Calculated properties

- amorphous InGaZnO4, Ga atom (neighbours O at 1.86, 1.89, 1.94, 2.07 and 2.08 Å; nearest metal Ga at 3.05 Å; 2.65 Å from the defect) at interstitial H (charge +1; as a hydroxyl; nearest metals Ga at 2.4 Å, Ga at 2.7 Å, Zn at 2.7 Å, Ga at 2.8 Å and Ga at 3.2 Å): LAK ΔSCF on r²SCAN geometries (remark: not checked against measurements; a learned potential made the glass; includes a lasting rearrangement of the glass; without the cell's charged background, about 0.2 eV higher per unit of positive charge) core-level Ga 2p binding-energy shift (relative to its element's mean in the defect-free film) 0.51 eV
- aqueous cleavage of the Ga-O bond of Ga(OH)2(H2O)-OSn(OH)3 (a cluster model of an oxide of In, Ga, Zn or Sn, such as IGZO or ITO) by OH⁻, 3 further explicit waters, etchant at 1 mol/L, hydrolysis: LC-ωPBE-D3(BJ)/SMD//B3LYP-D4 (remark: this method missed its lab check; the metal has fewer neighbors than in many solids, so may react far more easily than its film; the metal may hold too few waters; ωB97M-V's barriers on metals are below measured ones; forms with a further bridge, which can be much lower, were left out) Gibbs energy barrier at 25 °C (largest rise from the reactants or any minimum reached first) 23.8 kJ/mol, log10 of the Eyring rate per bond in s⁻¹ (25 °C, 1 mol/L of etchant) 8.6
- wurtzite Al0.67Sc0.33N with substitutional Ca (4.17% of cations) and substitutional O (4.17% of anions), stress-free, one quasi-random Al30Sc16Ca2N46O2 cell: HSE06 longitudinal sound speed along c at open circuit 8.56 km/s
- the reaction CH3CH(CH3)C(CH3)CH3* → CH3C(CH3)C(CH3)CH3* + H* on Ru(10-11): RPBE//rev-vdW-DF2 (remark: not checked against measurements) reaction energy (each species adsorbed separately) -0.49 eV
- single Cu-for-Si substitution 0.4 Å under the terminating Sc plane of ScSi(010), axes c < a < b: RPBE on rescaled rev-vdW-DF2 geometries (remark: the same calculation in rev-vdW-DF2 missed its lab check on pure metals) substitution energy (Cu taken from solid Cu, Si returned to solid Si) 0.95 eV
- gas-phase EI fragmentation pathway SiHFBr2 + e⁻ → SiFBr2 + H⁺ + 2e⁻: CCSD(T)//ωB97X-D3(BJ) (remark: not checked against measurements) thermochemical threshold energy at 0 K 17.53 eV
- gas-phase reaction Fe(CO)5 → Fe(CO)4 + CO: a collision-limit estimate on CCSD(T)//PBE0-D3(BJ) (remark: not checked against measurements; a ground state's spin is unsure; the program warned about an electronic state; a large T1 diagnostic) log10 of an upper bound on the high-pressure rate constant in s⁻¹ (200 °C) -1.1, log10 of an upper bound on the high-pressure rate constant in s⁻¹ (300 °C) 2.5, log10 of an upper bound on the high-pressure rate constant in s⁻¹ (400 °C) 5.0
- a-In–Ga–Zn–O with cation ratio In:Ga:Zn = 2:1:1, 99 O atoms, defect-free, quenched sample 1: r²SCAN with semicore states (remark: such values missed their lab check; a learned potential made the glass) mean size of the quadrupole coupling C_Q of ¹⁷O (over all) 3.56 MHz, mean size of the quadrupole coupling C_Q of ¹⁷O (over the 51 bonded to 3 metals) 4.46 MHz, mean size of the quadrupole coupling C_Q of ¹⁷O (over the 48 bonded to 4 metals) 2.61 MHz
- ruthenium aluminide (RuAl) (Pm-3m, No. 221), V_Ru–B complex, B next to 7 Ru and 1 Al, one Al atom moved from its own site to a site of Ru, including the vacancy's formation, B taken from α-rhombohedral B, removed Ru referred to the pure element: r²SCAN+rVV10 on rescaled r²SCAN geometries (remark: not checked against measurements) solution energy (without zero-point energy) 1.82 eV
- the aqueous conversion of [SbCl3(H2O)] (seesaw, singlet) to [SbCl3] (trigonal pyramidal, singlet), balanced by liquid water: LC-ωPBE-D3(BJ)/SMD//B3LYP-D4 with no outer waters (remark: not checked against measurements) standard Gibbs energy change at 25 °C -4.3 kJ/mol
- free-standing α-Ga2O3(11-20) slab (corundum, R-3c) with 6 cation layers, indexed on a 5.0 × 5.0 × 13.4 Å cell, bare: r²SCAN on r²SCAN+rVV10 geometries (remark: not checked against measurements) surface energy (mean of both faces) 1.63 J/m2, energy relative to the bulk β (C2/m) phase 355.9 meV per cation, energy of the crystal that it was cut from relative to the bulk β (C2/m) phase 28.6 meV per cation, magnitude of the difference between its faces' vacuum levels 0.00 eV
- Ba-substituted perovskite SrTiO3 (1 Ba on Sr sites per 4 formula units), (110) film at -2% biaxial strain, space group Pmm2, pseudocubic axes a ≤ b: LDA (remark: the same calculation in r2SCAN+rVV10 missed its lab check; functionals disagree on how polar it is; for one orientation of the dopants; the cell is polar, so this may be a frozen ferroelectric's response; r2SCAN+rVV10 missed a lab check of how strain shifts anatase's soft mode; omits the quantum motion that keeps real SrTiO3 non-polar) soft-mode frequency along a 54 cm-1, soft-mode frequency along b 54 cm-1, soft-mode frequency along c 143 cm-1, soft-mode share of the ionic permittivity along a 0.30, soft-mode share of the ionic permittivity along b 0.30, soft-mode share of the ionic permittivity along c 0.31
- a-HfO2 with a surface OH coverage of 6.7 per nm², reaction O-[C3H7Cl2Si]* + HfCp(NMe2)3 → O-Hf(C5H5)(NMe2)2* + [C3H7Cl2Si]NMe2* (HfCp(NMe2)3 = (cyclopentadienyl)tris(dimethylamido)hafnium) at a full inhibitor layer of trichloro(propyl)silane (bound by Si(nPr)Cl3 + H* → SiC3H7Cl2* + HCl; 2.5 per nm²), less one molecule per cell,, 1.19 nm² cell: rev-vdW-DF2//r²SCAN+rVV10 (remark: not checked against measurements; one patch of a glass that a learned potential made; other bonds change too) reaction energy (from the separated reactants to the adsorbed products) -0.60 eV
- aqueous Si-Si bond oxidation reaction Si(SiH3)2(OH)-SiH3 + H2O2 (cluster model of silicon), no further explicit waters, etchant at 1 mol/L, one-step oxidation: r²SCAN-D4/SMD//B3LYP-D4 (remark: this method missed its lab check; the change with temperature is unreliable; a closed shell was kept, though an open one is lower) log10 of the Eyring rate per bond in s⁻¹ (80 °C, 1 mol/L of etchant) -0.5
- amorphous In-Ga-Zn oxide (In:Ga:Zn = 1:1:4), Zn atom (bonded to 5 O; to 4 O without the defect; 2.40 Å from the defect) at an O vacancy holding two H (charge +2; as one H on metal and a hydroxyl; the missing O was bonded to 4 Zn; nearest metals Zn at 2.0 Å, Zn at 2.3 Å, Zn at 2.3 Å, Zn at 2.3 Å and Zn at 3.5 Å): HSE06 on r²SCAN geometries (remark: such values missed their lab check; a learned potential made the glass) quadrupole coupling C_Q of ⁶⁷Zn 27.6 MHz
- HF adsorbed on the bare (110) facet of Mo, coverage 0.89 per nm², intact: r²SCAN+rVV10 (remark: at best metastable, as a reacted form is lower in r2SCAN+rVV10) shortest bond from adsorbate F to surface Mo 2.40 Å, largest change in F-H bond length on adsorption 0.038 Å
- monoclinic (P21/c) ZrO2 with Y on 6.25% of the cation sites and compensating vacancies on 1.56% of the O sites, clamped to the polar phase's (001) plane at 0% biaxial strain, in its own lowest orientation, one quasi-random Zr30Y2O63 cell: r2SCAN (remark: not checked against measurements) calculated band gap (counting any defect levels) 4.12 eV
- hydroxylated bixbyite In2O3(111) surface bearing 3.4 bridging OH/nm², after 0.6 OH/nm² were substituted by F, reaction OH(surface) + HF(g) → F(surface) + H2O(g), 1.78 nm² cell: RPBE//r²SCAN+rVV10 (remark: not checked against measurements) mean reaction energy (from zero up to this coverage) -0.49 eV
- reaction of NH2OH with SiH2(SiH3)2 in water to give SiH(ONH2)(SiH3)2 and H2, undissociated molecules at 1 mol/L in pure water, no explicit solvent: ωB97M-V/C-PCM//B3LYP-D4 (remark: checked against only a few measurements) Gibbs energy of reaction at 25 °C -38.9 kJ/mol
- a-TiO2 with a surface OH coverage of 4.1 per nm², reaction C5H13O2Si* + H2 → C5H14O2Si + H* at a full inhibitor layer of trimethoxy(propyl)silane (bound by Si(nPr)(OMe)3 + H* → SiC5H13O2* + CH4O; 2.0 per nm²), 1.46 nm² cell, gas at 10 Pa: transition-state theory on rev-vdW-DF2//r²SCAN+rVV10 (remark: r2SCAN+rVV10 missed its lab check on layers' densities and losses; one patch of a glass that a learned potential made) log10 of the rate constant of the reaction from the adsorbed state in s⁻¹ (250 °C) -9.1
- clean Si(001)-2×1, with its top layer of P, neutral Sn atom on Si's site, 2.36 nm² cell: r²SCAN+rVV10 (remark: includes a rearrangement of the surface) change in the cell's outward dipole (with Sn in the third atomic layer (under a dimer row), from the slab with Sn in the ninth atomic layer) 0.00 e Å
- gas-phase reaction HfCp2Cl2 + B(OH)(OSiH3)2 → Hf(OB(OSiH3)2)Cp2Cl + HCl, second reactant: a molecular model of boron's hydroxyl; surface modeled: silica: PW6B95-D3(BJ)//ωB97X-D3(BJ) (remark: not checked against measurements) reaction enthalpy at 298 K 20.9 kJ/mol
- O-atom loss on electron ionization of gaseous CrOCl (products: CrCl⁺ + O + 2 e⁻): B2GP-PLYP-D3(BJ)//ωB97X-D3(BJ) (remark: not checked against measurements; spin-contaminated) thermochemical threshold energy at 0 K 12.80 eV
- β-Si3N4(0001) with NH2 and NH coverages of 6.0 and 6.0 nm⁻², band of the antisymmetric N-H stretch of weakly hydrogen-bonded NH2 bonded to Si (one mode per cell) at the reacting site after the step N-H* + SiMe2(NMe2)2 → N-SiMe2(NMe2)* + HNMe2, 1.5 nm² cell: r²SCAN+rVV10 (remark: such values missed their lab check in r2SCAN+rVV10; the product may have lower forms; rough for a hydrogen-bonded group) anharmonic wavenumber (Morse estimate) 3453 cm-1
- gaseous TiF(OH), name: fluoro(hydroxo)titanium: binary-encounter-Bethe (BEB) theory on Hartree-Fock orbitals with an ωB97M-V threshold (remark: not checked against measurements; Hartree-Fock's electronic state may differ from DFT's) total electron-impact ionization cross section at 8 eV 0.0569 Å², total electron-impact ionization cross section at 10 eV 0.269 Å², total electron-impact ionization cross section at 12 eV 0.458 Å², total electron-impact ionization cross section at 15 eV 0.872 Å², total electron-impact ionization cross section at 20 eV 1.98 Å², total electron-impact ionization cross section at 30 eV 3.77 Å²
- a-In–Ga–Zn–O with cation ratio In:Ga:Zn = 1:3:6, H atom (neighbours Zn at 1.66 Å (which has 3 O), Zn at 1.73 Å (3 O); nearest O at 2.52 and 2.53 Å) at interstitial H (charge 0; as H on metal; nearest metals Zn at 1.7 Å, Zn at 1.7 Å, Zn at 2.8 Å, Zn at 3.0 Å and Zn at 3.1 Å): LAK on r²SCAN geometries (remark: a learned potential made the glass; the structure isn't a minimum in HSE06; this form is never the stable one in HSE06) isotropic ¹H hyperfine coupling 415 MHz, principal ¹H hyperfine value (smallest in size) 414 MHz, principal ¹H hyperfine value (middle in size) 415 MHz, principal ¹H hyperfine value (largest in size) 416 MHz
- W (110), bare, isopropoxodimethylaluminium adsorbed on a full inhibitor layer of aniline (bound by aniline → C6H6N* + ½ H2; 2.0 per nm²), 1.48 nm² cell: rev-vdW-DF2//r²SCAN+rVV10 (remark: not checked against measurements) molecular adsorption energy (negative if bound) -1.40 eV
- SiO2/Si0.75Ge0.25(001) strained to Si, Si dangling bond (backed by two Si and one Ge, a centre of the Pb family) near the interface, 0.9 Å into the Si0.75Ge0.25 from interface 1, total charge 0, reaction: Si• + H2O → Si-OH + H: r2SCAN (remark: one path at one site in one model; the released atom ends up bonded, not free; not checked against measurements) energy of the initial state relative to the neutral dangling bond alone and H2O in the gas -0.31 eV, energy of the transition state relative to the neutral dangling bond alone and H2O in the gas 0.68 eV
- the gas-phase dissociative ionization e⁻ + GaMeF2 → GaMeF⁺ + F + 2 e⁻: ωB97M-V//ωB97X-D3(BJ) (remark: not checked against measurements) thermochemical threshold energy at 0 K 12.72 eV
- anatase-phase TiO2 with 1 Nd substituted for Ti and 1 H inserted interstitially in a cell of 8 formula units, lowest arrangement found, stress-free, space group P1, the ideal anatase cell's axes a ≤ b: LDA (remark: not checked against measurements; includes local shifts around the defects) mean polar displacement of Ti along a 0.036 Å, mean polar displacement of Ti along b 0.031 Å, mean polar displacement of Ti along c 0.056 Å
- amorphous Sc2O3, one H2O molecule, at one cell's lowest site, centred 1.58 Å from the nearest atom of the undisturbed glass, closest contact H to O 1.40 Å, at rest: r²SCAN+rVV10 (remark: a learned potential made the glass; bonds of the glass change; for the intact gas, which may also react with the glass) harmonic wavenumber of the guest with the glass held still (highest mode) 2550 cm-1, harmonic wavenumber of the guest with the glass held still (2nd highest mode) 2130 cm-1, harmonic wavenumber of the guest with the glass held still (3rd highest mode) 1560 cm-1, harmonic wavenumber of the guest with the glass held still (4th highest mode) 1130 cm-1, harmonic wavenumber of the guest with the glass held still (5th highest mode) 1060 cm-1, harmonic wavenumber of the guest with the glass held still (6th highest mode) 890 cm-1
- wurtzite ZnO with Li on 8.33% of the cation sites and Ga on 8.33% of the cation sites, stress-free, one quasi-random Zn40Li4Ga4O48 cell: PBEsol (remark: not checked against measurements) electromechanical coupling kt² 7.4 %